DFT results

| Crystal | Symmetry | Functional | Result |
|---|---|---|---|
| Ga<sub>4</sub>V<sub>2</sub>O<sub>9</sub> (gallium vanadium oxide) | P-3c1 | r²SCAN+U | electron mass m* in the basal (ab) plane 3.2 mₑ; electron effective mass along [001] 2.3 mₑ |
| Sr-Mg-Au-Ga compound Sr<sub>2</sub>MgAu<sub>4</sub>Ga<sub>3</sub> | P-4m2 | DFT (r2SCAN) | per-atom electron population of the occupied Au(5d) states 9.7; E<sub>F</sub>-referenced center of mass of the occupied Au 5d partial DOS -5.04 eV; per-atom electron population of the occupied Ga(4s) states 1.5; E<sub>F</sub>-referenced center of mass of the occupied Ga 4s partial DOS -6.34 eV; per-atom electron population of the occupied Ga(4p) states 2.7; E<sub>F</sub>-referenced center of mass of the occupied Ga 4p partial DOS -2.85 eV |
| Au<sub>6</sub>InSb (gold indium antimonide) | P4/mmm | DFT (r2SCAN) | magnitude of C<sub>Q</sub>(Sb) 59.6 MHz; highest-frequency Sb NQR line 17.9 MHz |
| La-Ag-Zn-Ga compound LaAgZnGa<sub>2</sub> | I-4m2 | DFT (r2SCAN) | 450 nm reflectance 52 %; 550 nm reflectance 51 %; 633 nm reflectance 51 %; 650 nm reflectance 50 % |
| Ca2Rh2Al3 | C2/m | DFT (r2SCAN) | density of electronic states at ε<sub>F</sub> 0.41 per eV per atom |
| RbAgSe (rubidium silver selenide) | P6<sub>3</sub>/mmc | r²SCAN+rVV10 | K/G 1.75; longitudinal elastic wave velocity (v<sub>l</sub>) 3.36 km/s; transverse acoustic velocity 1.91 km/s; Debye sound velocity v<sub>D</sub> 2.13 km/s; T<sub>D</sub> 207 K; glass limit of κ<sub>lat</sub> 0.43 W/m-K |
| Ti-Ir-Zn compound TiIr<sub>3</sub>Zn<sub>2</sub> | Cmmm | DFT (r2SCAN) | density of states at the Fermi energy including spin-orbit interaction 0.19 per eV per atom; cohesive energy with SOC 5.06 eV per atom |
| Zr-Ir-Pt compound Zr<sub>2</sub>IrPt<sub>5</sub> | Pbam | DFT (r2SCAN) | ⟨V<sub>Bader</sub>⟩(Zr) 11.4 Å^3; ⟨V<sub>Bader</sub>⟩(Ir) 17.5 Å^3; ⟨V<sub>Bader</sub>⟩(Pt) 17.7 Å^3 |